Simulation summary

Q: What does DFT-r2SCAN give for grain boundary diffusion of Cu along the Σ7 (321)[1̄11] symmetric tilt boundary in fcc Au (remark: this method missed its lab check)?
A: The solute segregation energy from the preferred site in bulk gold (negative for binding) is -0.10 eV.